According to r2SCAN, orthorhombic Rh7Ge [Cmmm] has a net magnetization of 0.00 Bohr magnetons per atom. At the HSE06 level, MgZn4Te5 [I-4] shows a calculated energy band gap of 2.42 eV. At the r2SCAN+U level, orthorhombic Fe2O(SO4)2 [Cmce] shows a bulk modulus B of 50 GPa. At the DD-RSH-CAM level, monoclinic Tm2Te4O11 [C2/c] (remark: 4f levels left out) shows a calculated DD-RSH-CAM Eg(min. direct) − Eg(fundamental) of 0.07 eV.